Simulation summary

Q: What does r2SCAN+rVV10 give for Zr3Fe4Si4 [Immm]?
A: The total magnetic moment per atom is 0.00 μ_B/atom.